DFT results

At the rev-vdW-DF2 level, Nb_Sc in Al3Sc(111) (Al/Sc-terminated, site depth 2.6 Å) shows a height of Nb above the clean surface's top atoms of -2.73 Å, a displacement of Nb from the lattice site of 0.14 Å, a distance from Nb to the nearest Al of 2.76 Å, a Bader charge of Nb of -0.29 e and a largest displacement of a host atom of 0.09 Å.